Calculated properties

GGA-PBEsol predicts that Mn2Zn2N (space group P4/mmm, No. 123) has a volume of 12.2 Å³ per atom.